Computed values

## Mn₂TaS₆(203̄) surface (space group No. 12), terminated by S (out of TaS₂), with S (out of MnS₂), MnS (out of MnS₂), TaS (out of TaS₂) and S beneath
r2SCAN+rVV10 results
magnetization integrated within the sphere around each topmost Mn atom: 3.45 Bohr magnetons

## chalcopyrite copper indium selenide, vacant indium site (Vac_In), under the most favorable growth conditions for the defect
r2SCAN with HSE06 band edges results
defect formation energy at the valence band maximum (q = +1): 2.19 eV
defect formation energy at the valence band maximum (q = -1): 2.10 eV
defect formation energy at the valence band maximum (q = -2): 2.29 eV
defect formation energy at the valence band maximum (q = -3): 3.41 eV